We ran harmonic transition-state theory on rev-vdW-DF2 on Ti(CH2)Cl3(ads) → TiCl3(ads) + CH2(ads) on Al3Ti(110) with Al termination (remark: this method missed its lab check on barriers) and found that its log10 kf(200 °C) in s⁻¹ is 6.2, its log10 kf(300 °C) in s⁻¹ is 7.4, its log10 kf(400 °C) in s⁻¹ is 8.3 and its log10 of the site-normalized backward rate constant in s⁻¹ at unit coverages, 300 °C is 7.3.
When La on Sb's site in rhombohedral Sb2Te3 (space group R-3m) is calculated with r2SCAN+rVV10 with HSE06 band edges (remark: this method missed its lab check), the sole stable charge state is 0.00 e.
When the gas-phase reaction Ru(cyclo[CHCHCHCHN])(EtCp) + Si(OH)(NH2)3 → Ru(OSi(NH2)3)(EtCp) + cyclo[CHCHCHCHNH] (second reactant: a molecular model of a silanol on nitride; surface modeled: silicon nitride) is calculated with PW6B95-D3(BJ)//ωB97X-D3(BJ) (remark: not checked against measurements; the saddle lies below the separated products; another of the model's groups binds in the highest saddle, which may lie too low; part of the path wasn't followed, so the barrier may be higher), the enthalpic barrier at 298 K from infinitely separated reactants along the singlet reaction path is 78.3 kJ mol⁻¹.
We ran r2SCAN+rVV10 on an M-phase (P21/c) Hf0.5Zr0.5O2 (111) film with 5 layers of metal ions and vacuum on both sides (3 HCl adsorbed on each side of the slab per 49 Å² cell, alternating Hf and Zr cation planes) (remark: not checked against measurements; sensitive to the arrangement of H) and found that its relative change in interlayer spacing from the bulk value for cation layers 1 and 2 (layer 1 at the face with the higher vacuum level) is 0.5 %, its relative change in interlayer spacing from the bulk value for cation layers 2 and 3 (layer 1 at the face with the higher vacuum level) is 0.3 %, its relative change in interlayer spacing from the bulk value for cation layers 3 and 4 (layer 1 at the face with the higher vacuum level) is -0.1 % and its relative change in interlayer spacing from the bulk value for cation layers 4 and 5 (layer 1 at the face with the higher vacuum level) is -0.1 %.
We ran RPBE//r2SCAN+rVV10 on the reaction HF(g) → F(surface) + 1/2 H2(g) on F/NiSi(010) (coverage 7.1 atoms nm⁻², clean starting surface, Pnma cell with b shortest) (periodic surface cell, 1.13 nm² in area) (remark: not checked against measurements; a rebuilt layer, which a real surface needn't reach; the starting surface has a lower form) and found that its mean differential reaction energy over the range from zero to this coverage is -1.12 eV.
We ran r2SCAN+rVV10 on the reaction N-H* + MoCp2H2 → N-MoH(C5H5)2* + H2 (MoCp2H2 = bis(cyclopentadienyl)dihydridomolybdenum) on AlN(0001), with NH2 on three in four of the top Al atoms and NH3 on the rest (1.00 nm² cell) (remark: the polar slab has an unscreened field) and found that its transition-state Bader charge of the reacting N atom is -1.54 e and its transition-state Bader charge of the reacting Mo atom is 1.51 e.
We ran B2GP-PLYP-D3(BJ)//ωB97X-D3(BJ) on the gas-phase dissociation CuF(dmap) → CuF + dmap (dmap: 1-dimethylamino-2-propoxo) (remark: not checked against measurements) and found that its bond cleavage energy at 0 K is 3.08 eV.
When the gas-phase reaction YCp3(PH3) → YCp3 + PH3 is calculated with a collision-limit estimate on r2SCAN-D4//PBE0-D3(BJ) (remark: not checked against measurements), the upper-bound log10 k(p→∞) at 200 °C, with k in s⁻¹ is 11.9 and the upper-bound log10 k(p→∞) at 300 °C, with k in s⁻¹ is 12.8.
When La replacing Al (La_Al) in sapphire (alumina) (charge +2, spin 1, about C1 symmetry, nucleus: Al with 6 O at 1.78 to 2.07 Å, 2.0 Å from the atom with the most spin, mean of 2 alike) is calculated with DD-PBE0 on HSE06 geometries (remark: the isotropic part lacks core polarization), the isotropic hyperfine parameter a for ²⁷Al is -6.89 MHz and the ²⁷Al anisotropic hyperfine constant b (A∥ = a + 2b) is -0.28 MHz.
When B* on Al/Co-terminated CoAl(110) is calculated with RPBE//rev-vdW-DF2 (remark: the same calculation in rev-vdW-DF2 missed its lab check), the formation energy w.r.t. BH3(g) + H2(g) is -0.73 eV.
We ran RPBE//r2SCAN+rVV10 on the etch step *OH + *OH → *O + H2O(g) (H2O forming from OH and a neighbouring OH; once the site has reacted with 2 HCl) on clean amorphous HfO2 surface (periodic surface cell, 1.19 nm² in area) (remark: not checked against measurements; a better way to the gas may need less; one patch of a glass that a learned potential made; the initial surface may have a lower form) and found that its overall activation barrier including product desorption (maximum energy increase from any state to a subsequent one) is 1.31 eV.
We ran rev-vdW-DF2 on SiH2N(CH3)2/TaSi2(10-12) (Si-terminated) and found that its closest N(ads)–Si(surf) contact is 1.92 Å, its closest Si(ads)–Ta(surf) contact is 2.64 Å, its shortest Si(adsorbate)–Si(surface) bond length is 2.64 Å, its maximum C-N bond length within the adsorbate is 1.49 Å, its length of the N–Si bond in the adsorbed state is 1.94 Å and its length of the Si–H bond in the adsorbed state is 1.50 Å.
When Ru replacing Y (Ru_Y) in rhombohedral yttrium oxyfluoride is calculated with HSE (remark: less sure for a partly filled d or f shell; the host's gap may be too narrow), the (+3/+2) defect level above the top of the valence band is 0.99 eV, the (+3/+2) defect level below the bottom of the conduction band is 5.64 eV, the (+2/+1) defect level above the top of the valence band is 1.94 eV, the (+2/+1) defect level below the bottom of the conduction band is 4.68 eV, the (+1/0) defect level above the top of the valence band is 2.92 eV and the (+1/0) defect level below the bottom of the conduction band is 3.71 eV.
When InMe3 adsorbed on bare rutile SnO2(110) (coverage 0.78 per nm², reacted: split into InC2H6 (on O) and CH3 (on O), 1 In-C bond opened) is calculated with r2SCAN+rVV10 (remark: electrons probably enter the slab's conduction band, so it's sensitive to the cell and method), the shortest bond length between an In atom of the adsorbate and an O atom of the surface is 2.24 Å and the shortest bond length between an C atom of the adsorbate and an O atom of the surface is 1.43 Å.
When the reaction Al(Me-amd)Cl* → Al(Me-amd)* + Cl* on Al-terminated RuAl(100) (Me-amd: N,N'-dimethylacetamidinate) is calculated with rev-vdW-DF2, the length of the breaking Al-Cl bond in the transition state is 3.43 Å, the modulus of the imaginary harmonic frequency of the transition structure on a rigid slab is 50 cm-1, the Bader charge on the adsorbate in the transition state (net) is -1.25 e and the ZPVE correction to the forward barrier height is -0.01 eV.
We ran detailed balance with unit sticking on RPBE//rev-vdW-DF2 on CHCOH adsorbed on Ir(211) (remark: the same calculation in rev-vdW-DF2 missed its lab check on binding energies) and found that its log₁₀ of the desorption rate coefficient in s⁻¹ at 200 °C is -13.3, its log₁₀ of the desorption rate coefficient in s⁻¹ at 300 °C is -7.7 and its log₁₀ of the desorption rate coefficient in s⁻¹ at 400 °C is -3.9.